Computed values

formula & symmetry & case & theory & result \\
\hline
β-brass (CuZn) & Pm-3m & at 4 GPa & r2SCAN & density of states within about 0.2 eV of the Fermi level 0.232 states/eV per atom; mean Fermi velocity 14.07 10⁵ m/s; Drude plasma energy (mean over directions) 9.979 eV; resistivity times mean free path, ρλ (mean over directions) 7.009 10⁻¹⁶ Ω m² \\
cubic Na-Ag compound NaAg2 & Fd-3m & - & WC & density of states within about 0.2 eV of the Fermi level 0.278 states/eV per atom \\
trigonal hafnium molybdenum carbide (HfMoC) & P3m1 & - & LDA & density of states within about 0.2 eV of the Fermi level 0.701 states/eV per atom; mean Fermi velocity 2.246 10⁵ m/s \\
YB6 & Pm-3m & +4.5% biaxial strain in the (001) plane, other dimensions held & r2SCAN & density of states within about 0.2 eV of the Fermi level 0.130 states/eV per atom; energy relative to the unstrained cell 56.37 meV/atom; mean in-plane stress, positive in tension 18.62 GPa \\
TaW2 & Fmmm & - & PBEsol & density of states within about 0.2 eV of the Fermi level 0.444 states/eV per atom; mean Fermi velocity 7.830 10⁵ m/s; shear modulus (Hill average) 118.5 GPa; Young's modulus (Hill average) 312.0 GPa; Poisson's ratio (Hill average) 0.317; longitudinal speed of sound in a polycrystal 4.863 km/s \\
orthorhombic vanadium tungsten silicide (VWSi4) & Cmmm & - & PBEsol & density of states within about 0.2 eV of the Fermi level 0.323 states/eV per atom; shear modulus (Hill average) 169.1 GPa; Young's modulus (Hill average) 399.4 GPa; Drude plasma energy (mean over directions) 3.772 eV; resistivity times mean free path, ρλ (mean over directions) 16.91 10⁻¹⁶ Ω m²; Poisson's ratio (Hill average) 0.181 \\
TaNb2CN2 & P-6m2 & - & rVV10 & density of states within about 0.2 eV of the Fermi level 0.434 states/eV per atom \\
cubic Zn-La compound ZnLa & Pm-3m & on the lattice of MgLa & LDA & density of states within about 0.2 eV of the Fermi level 1.141 states/eV per atom; mean Fermi velocity 3.557 10⁵ m/s; Drude plasma energy (mean over directions) 4.319 eV; resistivity times mean free path, ρλ (mean over directions) 12.67 10⁻¹⁶ Ω m² \\